{"compound": "As2Te2S", "space_group": "R-3m", "system": "As_i center", "method": "r²SCAN+rVV10, against HSE06's band edges", "remark": "relaxed again to a volume 8% larger than its try's", "donor ionisation energy (E_C − E_D) [eV]": 0.32, "acceptor ionization energy [eV]": 0.69, "depth ΔE of the deepest defect level from the closer of E_c and E_v [eV]": 0.32}
{"compound": "DyNbO4 (dysprosium niobate)", "space_group": "I41/a", "system": "C_i center", "method": "r²SCAN, against HSE06's band edges", "remark": "4f levels left out", "donor ionisation energy (E_C − E_D) [eV]": 2.04, "acceptor ionization energy [eV]": 3.67, "depth ΔE of the deepest defect level from the closer of E_c and E_v [eV]": 2.48}
{"compound": "Ti(CO3)2", "space_group": "R-3", "system": "interstitial H", "method": "r²SCAN+rVV10, against HSE06's band edges", "donor ionisation energy (E_C − E_D) [eV]": 0.74, "depth ΔE of the deepest defect level from the closer of E_c and E_v [eV]": 0.74, "E_f(H_i⁺, E_F = E_VBM) [eV]": -2.47}
{"compound": "Cu2CdSnSe3S", "space_group": "Cm", "system": "P_i center", "method": "r²SCAN, against HSE06's band edges", "donor ionisation energy (E_C − E_D) [eV]": 0.32, "depth ΔE of the deepest defect level from the closer of E_c and E_v [eV]": 0.32}